Calculated properties

We ran DFT-r2SCAN on an O atom (bonded to 2 In and 2 Zn; 3.77 Å from the defect) at an O vacancy holding two H (charge +2; as one H on metal and a hydroxyl; the missing O was bonded to 1 In and 3 Zn; nearest metals Zn at 1.9 Å, Zn at 2.2 Å, In at 2.3 Å, Zn at 2.8 Å and Zn at 3.1 Å) in amorphous In-Zn-O with In:Zn = 1:5 (remark: such values missed their lab check; a learned potential made the glass; the sign means little, as η is near 1) and found that its ¹⁷O NMR quadrupolar coupling parameter C_Q is -2.11 MHz and its EFG asymmetry parameter η is 0.93.

When the reaction [CH3O3S]* + Ru(EtCp)2 → EtCp* + [CH3O3S]Ru(EtCp) (Ru(EtCp)2 = bis(ethylcyclopentadienyl)ruthenium) at a full inhibitor layer of methanesulfonic acid (bound by MeSO3H + NH2* → CH3SO3* + NH3; 3.4 per nm²), less one molecule per cell, on amorphous Si3N4 with 4.3 NH2 and 4.3 NH per nm² (1.16 nm² cell, gas at 10 Pa) is calculated with transition-state theory on HSE06-D3(BJ)//r2SCAN+rVV10 (remark: not checked against measurements; from a constrained structure, not a true saddle; its edge-sharing tetrahedra may be unusually reactive; one patch of a glass that a learned potential made; the slab has a lower form; with estimated vibrations), the decadic logarithm of the rate coefficient in s⁻¹ for reaction out of the adsorbed state at 250 °C is -40.2.

We ran harmonic transition-state theory on RPBE//rev-vdW-DF2 on loss of one Cl atom from adsorbed SiH2Cl to the surface, forming SiH2* and Cl*, on Si-terminated NbSi2(10-12) and found that its 200 °C forward rate constant, log10(k/s⁻¹) is 9.4, its 300 °C forward rate constant, log10(k/s⁻¹) is 10.0, its 400 °C forward rate constant, log10(k/s⁻¹) is 10.4 and its 300 °C reverse rate constant per site at unit coverages, log10(k/s⁻¹) is 5.9.

When the reactant complex of the gas-phase reaction Ru(C2H5)Cp(CO)2 + Si(OH)4 → Ru(OSi(OH)3)(C2H5)(CO)2 + CpH (singlet; second reactant: a molecular model of a silanol, in a model with no Si-H; surface modeled: silica) is calculated with ωB97X-D3(BJ), the entropy change from the isolated reactants at 298 K and 1 bar is -169.1 J/(mol K) and the Hirshfeld partial charge summed over the first reactant's atoms is 0.06 e.

When on Mo(321), the step Mo(CH3C(CH2)(CH3)N)(a) → Mo(a) + CH3C(CH2)(CH3)N(a) is calculated with harmonic transition-state theory on r2SCAN+rVV10//rev-vdW-DF2 (remark: the same calculation in rev-vdW-DF2 missed its lab check on barriers; an earlier saddle may be higher), the 200 °C forward rate constant, log10(k/s⁻¹) is 5.0, the 300 °C forward rate constant, log10(k/s⁻¹) is 6.5, the 400 °C forward rate constant, log10(k/s⁻¹) is 7.6 and the 300 °C reverse rate constant per site at unit coverages, log10(k/s⁻¹) is 5.4.

We ran r2SCAN+rVV10 on an O atom (bonded to H and C, and to Hf of the surface; donating an H bond to F) of intact adsorbed MeOH on fluorinated m-HfO2(-111) slab with 18.3 F atoms per nm² of surface (surface coverage 0.76 nm⁻²) (remark: the surface is metastable, as it has a lower form; a bond of the surface opens) and found that its O–H bond length is 0.98 Å, its O–C bond length is 1.45 Å, its bond length between adsorbate O and surface Hf is 2.24 Å, its r(H···F) as hydrogen-bond donor is 1.60 Å and its height relative to the topmost heavy atom of the surface before adsorption is 0.0 Å.

When orthorhombic NiSi (nickel monosilicide) [No. 59] (orientation-averaged, single crystal, fully diffuse surfaces, a < b) is calculated with PBEsol + a Boltzmann size-effect model (remark: not checked against measurements; its bulk resistivity comes from a calculation that missed its lab check), the resistivity of a 5 nm wide square wire at 295 K is 36.2 μΩ-cm, the resistivity of a 10 nm wide square wire at 295 K is 22.9 μΩ-cm, the resistivity of a 20 nm wide square wire at 295 K is 16.1 μΩ-cm and the resistivity of a 50 nm wide square wire at 295 K is 12.0 μΩ-cm.

We ran ωB97M-V/SMD//B3LYP-D4 on the third transition state in the aqueous cleavage of the Mo-O bond of MoO2(OH)-OMoO2OH (a cluster model of MoO3) by two HF (3 further explicit waters, etchant at 1 mol/L, its parts already together, a path on which the metal first binds the new group; at this point: H transfer) and found that its WBI(Mo–O_leaving) is 0.24, its IAO atomic charge at the Mo centre is 1.96 e and its IAO charge on the leaving O is -0.83 e.

We ran RPBE//rev-vdW-DF2 on the reaction TiCp(NH)Cl* → Ti(HCl)CpN* on N/Ti-terminated TiN(100) (remark: this method puts whole depositions too far uphill) and found that its energy of reaction with all species adsorbed separately is 5.63 eV.

When the Mn_i defect in monoclinic zirconia [No. 14] is calculated with r2SCAN with HSE06 band edges (remark: a lower state may be missing; less sure for a partly filled d or f shell; an unsure finite-size correction; the host's gap may be too narrow), the E(+3/+4) - E_VBM is 0.73 eV and the E_CBM - E(+3/+4) is 4.48 eV.

When a rearranged form of bare C54-TiSi2(001), after adsorbing 3.8 H per nm² (1.57 nm² surface cell) is calculated with r2SCAN+rVV10 (remark: from a provisional projection), the mean H-Ti ICOHP (added H bonded to 1 Si and 1 Ti) is -1.26 eV, the mean H-Ti bond order ICOBI (added H bonded to 1 Si and 1 Ti) is 0.21, the mean H-Si ICOHP (added H bonded to 1 Si and 1 Ti) is -4.49 eV and the mean H-Si bond order ICOBI (added H bonded to 1 Si and 1 Ti) is 0.59.

We ran HSE06 (partly with r2SCAN force constants) + T-matrix and Boltzmann transport on the Ta_Si defect in diamond cubic silicon (charge state -1, 2 unpaired electrons, free-carrier scattering neglected, defect concentration 1 × 10²⁰ cm⁻³) (remark: the same calculation in r2SCAN missed its lab check on dopants that give free carriers; leaves out scattering by the defect's spin or reorientation; from a small supercell, whose images affect the defect strongly) and found that its phonon thermal conductivity degradation (T = 300 K) is 68 % and its added lattice thermal resistivity Δ(1/κ_L) at 300 K is 12 m K/kW.

We ran rev-vdW-DF2 on one S atom filling a monovacancy 4.2 Å beneath the Ru(0001) surface and found that its z(S) − z(top atoms of clean surface) is -4.63 Å, its S offset from the lattice site is 0.44 Å, its shortest S–Ru distance is 2.35 Å, its QTAIM charge of S is -0.46 e and its greatest distance moved by a host atom is 0.07 Å.

When free-standing 2H-WS2 monolayer with an adsorbed Cr atom is calculated with DFT-HSE06, the most stable charge state for E_F at midgap is 1 e, the maximum stable defect charge q_max is 1 e and the lower limit of the stable charge-state range is 0.00 e.

We ran DFT-r2SCAN on P migration by the interstitial mechanism in zinc-blende SiGe [F-43m] (an ordered alloy, path: the lowest for long-range travel, charge +1) (remark: a rival form or path lies close; not checked against measurements) and found that its lowest principal component of the activation elastic dipole tensor, transition state minus the orientation average of the ground state (positive if the crystal expands) is -12.3 eV, its ΔP_2 (ΔP_1 ≤ ΔP_2 ≤ ΔP_3), principal values of the saddle-point elastic dipole minus the orientation-averaged ground-state dipole, positive = expansive is -0.1 eV and its maximum eigenvalue of the elastic dipole difference P_saddle − ⟨P_gs⟩, with ⟨ ⟩ the average over orientations (positive = expansive) is 7.0 eV.

When the reaction RhO(chd)* → Rh(chd)* + O* on Rh(211) (chd: 1,3-cyclohexadiene) is calculated with r2SCAN+rVV10//rev-vdW-DF2 (remark: the same calculation in rev-vdW-DF2 missed its lab check; the slab's lower magnetic state isn't used), the reaction barrier measured from the adsorbed reactant is 0.14 eV.

We ran r2SCAN-D4/SMD//B3LYP-D4 on the aqueous cleavage of the Si-O bond of SiF3-OSiF3 (a cluster model of SiO2) by HF with H3O⁺ (3 further explicit waters, etchant at 1 mol/L, its parts already together, associative path) (remark: this method missed its lab check) and found that its G_rel of the reactant complex (RC) at 25 °C, with the infinitely separated reactants set to zero is 31.4 kJ mol⁻¹, its G(first intermediate, adduct) − G(separated reactants) at 25 °C is 17.6 kJ mol⁻¹, its ΔG_TS2 relative to the free reactants (Si-O bond forming, T = 25 °C) is 28.7 kJ mol⁻¹, its relative free energy at 25 °C of the adduct formed as the second intermediate, with the sum of the isolated reactants set to zero is 21.9 kJ mol⁻¹, its free energy of the H-transfer transition state TS3 relative to the isolated reactants at 25 °C is 32.3 kJ mol⁻¹ and its Int3 adduct free energy vs. free reactants (25 °C) is 27.0 kJ mol⁻¹.

We ran LAK on r2SCAN geometries on an O atom (bonded to 1 In and 3 Zn; 2.90 Å from the defect) at interstitial H (charge -1; as H on metal; nearest metals Zn at 1.7 Å, In at 1.9 Å, Zn at 2.6 Å, Ga at 2.8 Å and Ga at 3.0 Å) in amorphous InGaZnO4 (cooled at 270 K/ps) (remark: such values missed their lab check; a learned potential made the glass; usually not the lowest form at this charge) and found that its ¹⁷O NMR quadrupolar coupling parameter C_Q is -2.21 MHz.

We ran r2SCAN ΔSCF on r2SCAN+rVV10 geometries on a Mo atom (in ClMoO2; bonded to 2 O and Cl, and to 2 Pt of the surface) of the adsorbed product of the step MoO2Cl2 → MoO2Cl* + Cl* on pristine platinum (111) substrate (surface coverage 0.94 nm⁻²) (remark: its lab check passed, but had no case like this; the program warned about the relaxation's electronic state; its calibration, in a metal, may not carry over; the product may have lower forms; less sure for a transition metal in a compound) and found that its E_B(Mo 3d5/2) (E_F = 0, calibrated to one experimental line) is 229.89 eV.

We ran rev-vdW-DF2 on substitutional N on one Si site 3.1 Å below the Si-terminated PtSi(011) surface (off-site relaxation of N, indices for a cell with b < a < c) (remark: this method missed its lab check on pure metals; a host atom moved far off its site; metastable, as the impurity lies lower away from the site; reference state: a whole plane shifted sideways, so it may depend on the slab's size) and found that its ΔE_seg (this site minus the equivalent site at 5.1 Å depth) is 0.03 eV.

When 211 MAX phase Nb2AlC (r²SCAN geometry) is calculated with PBEsol + Boltzmann transport with a constant mean free path (remark: not checked against measurements), the orbital MR (B ⊥ I, Bλ = 100 T nm, three-axis average) is 0.80 %, the orbital MR (B ⊥ I, Bλ = 1000 T nm, three-axis average) is 27 %, the orbital magnetoresistance with field parallel to current (average of three axes, B times mean free path = 100 T nm) is 0.46 % and the orbital magnetoresistance with field parallel to current (average of three axes, B times mean free path = 1000 T nm) is 12 %.

We ran optB88-vdW//rev-vdW-DF2 on loss of one Br atom from adsorbed SiBr2CH3 to the surface, forming SiBrCH3* and Br*, on Si-terminated Mo3Si(110) (remark: not checked against measurements) and found that its energy of reaction with all species adsorbed separately is 0.02 eV.

We ran transition-state theory on rev-vdW-DF2//r2SCAN+rVV10 (no better than guessing on published processes) on the initial uptake of (cyclopentadienyl)tris(dimethylamido)hafnium after the inhibitor acetic acid (100 Pa; a full layer wherever it stays) on bare W(110) versus amorphous SiO2 with 4.1 OH per nm² (precursor at 10 Pa) (remark: this method missed its lab check on sticking probabilities; first steps on ideal surfaces, not a film's selectivity; one patch of a glass that a learned potential made; the slab has a lower form; this approach missed its lab check on selectivity; uptake on SiO2 may be too low; uptake on W(110) is rough) and found that its decadic logarithm of the uptake rate ratio r(W(110))/r(SiO2) at 150 °C is -44.4.

When the K_C defect in 3C-silicon carbide (+3 charge state, 1 × 10²⁰ defects per cm³, excluding phonon scattering by free carriers) is calculated with r2SCAN + T-matrix and Boltzmann transport (remark: this method missed its lab check on dopants that give free carriers; the defect's scattering is probably a little low), the mean inverse phonon lifetime at 2 THz from defect-induced force-constant changes alone is 0.66 ns⁻¹, the mean inverse phonon lifetime at 3 THz from defect-induced force-constant changes alone is 5.8 ns⁻¹, the mean inverse phonon lifetime at 4 THz from defect-induced force-constant changes alone is 140 ns⁻¹, the mean inverse phonon lifetime at 6 THz from defect-induced force-constant changes alone is 58 ns⁻¹, the mean inverse phonon lifetime at 8 THz from defect-induced force-constant changes alone is 140 ns⁻¹ and the mean inverse phonon lifetime at 12 THz from defect-induced force-constant changes alone is 160 ns⁻¹.

When an O atom (of a hydroxyl; neighbours Ga at 1.88 Å (which has 4 O), Zn at 2.07 Å (5 O), Zn at 2.27 Å (5 O); H at 1.001 Å; 1.0 Å from the defect) at interstitial H (charge +1; as a hydroxyl; nearest metals Ga at 2.2 Å, Zn at 2.4 Å, Zn at 2.5 Å, Zn at 2.6 Å and Ga at 2.7 Å) in amorphous Ga-Zn-O with Ga:Zn = 1:1 is calculated with LAK ΔSCF on r2SCAN geometries (remark: a learned potential made the glass; without the cell's charged background, about 0.2 eV higher per unit of positive charge), the O 1s chemical shift in binding energy, referenced to the average of all O sites in the defect-free film is 2.03 eV.

We ran PBEsol on r2SCAN geometries on substitutional Li on the Ru site in amorphous Ru50Ta50 (site average) (remark: not checked against measurements; a learned potential made the glass; only 1 site gave a value; sites were chosen for an easy hop of the host's atom) and found that its impurity–vacancy binding energy with a neighboring V_Ru (positive values mean attraction) is -0.15 eV and its vacancy-mediated migration barrier into an adjacent Ru vacancy is 0.41 eV.

When Ni(PF3)4 on Si-terminated NiSi2(111) is calculated with r2SCAN+rVV10//rev-vdW-DF2 (remark: the same calculation in rev-vdW-DF2 missed its lab check on binding energies), the harmonic free energy of adsorption at 10 Pa and 200 °C is 0.80 eV, the harmonic free energy of adsorption at 10 Pa and 300 °C is 1.08 eV and the harmonic free energy of adsorption at 10 Pa and 400 °C is 1.35 eV.

When one iridium atom on an unsupported GaS monolayer with one sulfur vacancy on the upper side (where the adatom comes to rest after approaching the upper face) is calculated with r2SCAN+rVV10, the atoms-in-molecules (AIM) charge on Ir is -0.60 e, the site-projected moment of Ir (Hirshfeld scheme) is 0.79 μB, the N↑ − N↓ is 1 μB and the minimum Ir–Ga distance is 2.38 Å.

We ran ωB97M-V//ωB97X-D3(BJ) on the gas-phase oxidative addition Ir(CH2CHCH2)(CO)3 + HCl → IrH(CH2CHCH2)Cl(CO)3 (remark: this method missed its lab check on activation energies) and found that its enthalpy of activation at 298 K (singlet pathway, from separated reactants) is 99.5 kJ mol⁻¹.

We ran rev-vdW-DF2 on Ti(N(CH3)2)2Cl2 adsorbed on Al-terminated γ-TiAl(110) and found that its shortest adsorbate-surface Ti-Ti bond length is 2.81 Å, its d_min(Ti–Al), adsorbate Ti to surface Al is 2.88 Å, its d_min(N–Al), adsorbate N to surface Al is 1.96 Å, its d_min(Cl–Al), adsorbate Cl to surface Al is 2.44 Å, its intramolecular Ti–N bond length of the adsorbed species is 2.29 Å and its intramolecular C–N bond length of the adsorbed species is 1.48 Å.

We ran RPBE on the Co_Si defect in orthorhombic RhSi (rhodium silicide) [No. 62] (remark: not checked against measurements) and found that its formation energy above that of the most favorable Co site, at the Rh-rich extreme where the formation energy of a native defect falls to zero is 0.00 eV, its formation energy above that of the most favorable Co site, at the Si-rich extreme where the formation energy of a native defect falls to zero is 4.52 eV and its formation energy relative to the most stable Co site, at the midpoint of the chemical potential range is 1.68 eV.

When the reaction Mg* + Cl* + Hacac(g) → Mg(acac)* + HCl(g) at a top Mg atom (originally bonded to 5 Cl) on (10-14) MgCl2 surface (1.56 nm² surface cell) is calculated with HSE06-D3(BJ)//r2SCAN+rVV10 (remark: not checked against measurements), the ligand-uptake reaction energy is -0.08 eV.